Computed values

According to HSE06, SnCuPtMg [F4̄3m, no. 216] has a calculated energy gap of 0.00 eV.

According to LAK, AgAt [F4̄3m, no. 216] has a ΔH_f of -0.53 eV per atom.

According to PBEsol, AlCd₂Ca₃ [P4/mmm, no. 123] has an electronic density of states near the Fermi level (within about 0.4 eV) of 0.579 states/eV per atom and a highest phonon frequency at q = 0 for the cell used in the calculation of 216.4 cm⁻¹.

At the HSE06 level, Ag2ZnGeTe4 [I-4] (+1.2% shear strain between [100] and [001]) shows a calculated energy gap of 0.87 eV.

At the MACE-MPA-0 (machine-learned potential) level, Ni5Au [P4/mmm] (remark: without LO-TO splitting) shows a highest-frequency Γ mode without LO–TO splitting of 248 cm⁻¹.

According to PBEsol, Sc₂N [P6₃mc, no. 186] has a minimum optical phonon frequency ω_min at the Γ point (imaginary modes negative) of 55.07 cm⁻¹.

At the revPBE0+SOC level, ordered Ga₀.₅Al₀.₅P₀.₂₅Sb₀.₂₅As₀.₅ [Fmm2, no. 42] shows a polycrystalline shear modulus in the Voigt-Reuss-Hill approximation of 43.84 GPa, a Young's modulus E in the Hill approximation of 108.8 GPa, a highest phonon frequency at q = 0 for the cell used in the calculation of 410.3 cm⁻¹, a ΔH_mix relative to Ga₂Al₂PAs₃ (Fmm2) and Ga₂Al₂PSb₃ (Fmm2) of 11.04 meV/atom, a Poisson's ratio ν_H in the Hill approximation of 0.241 and a theoretical Vickers hardness (H_v, empirical model) of 6.619 GPa.

At the PET-MAD-S 1.6 (machine-learned potential) level, Al₂Mo₃V₃C₄ [P3m1, no. 156] shows an average volume per atom of 11.7 Å^3/atom.

According to MACE-MPA-0 (machine-learned potential), AlFe₂Sc₂ [Immm, no. 71] has an average volume per atom of 16.4 Å^3/atom.

According to HSE03, AlB4N5 [R3m] has a calculated energy gap of 3.98 eV.

According to r2SCAN, PtNb₂ [P4/nmm, no. 129] has a D_calc of 12.24 g/cm3, an average nearest-neighbor distance of 2.740 Å, a cell length a of 3.354 Å, a unit-cell edge length c of 9.188 Å and a mean Pt-site bond distance (CN = 14) of 2.979 Å.

According to optB88-vdW, IrO2 [P42/mnm] (+3% uniaxial strain along [001]) has an electronic density of states near the Fermi level (within about 0.2 eV) of 0.524 states/eV per atom, an E_strain of 14.61 meV/atom and a tension-positive uniaxial stress of 14.63 GPa.